## hydroxylated α-cristobalite SiO2(101) (single silanols, 4.9 OH/nm²), band of the wag of CH2 bonded to C and O (the higher in wavenumber of 2 such; one mode per cell) at the reacting site after the step O-HfCl3* + glycol → O-HfCl2(OCH2CH2OH)* + HCl (earlier: HfCl4 binds at O-H and loses Cl as HCl), 1.6 nm² cell
r2SCAN+rVV10 results
remark: the product may have lower forms
share of the named motion in the band: 76 %